Computed values

Within r2SCAN+rVV10, Cs3Sn2I2Br5 (space group I4/mmm, no. 139) is found to have a mean Bader basin volume (Cs) of 42.0 Å³, a mean Bader basin volume (Sn) of 22.2 Å³, a mean Bader basin volume (I) of 60.8 Å³ and a mean Bader basin volume (Br) of 39.9 Å³.

Within DFT (r2SCAN), Ba2CoZn4 (space group I4/mmm, no. 139) is found to have a mean Bader basin volume (Ba) of 31.5 Å³, a mean Bader basin volume (Co) of 16.6 Å³ and a mean Bader basin volume (Zn) of 27.9 Å³.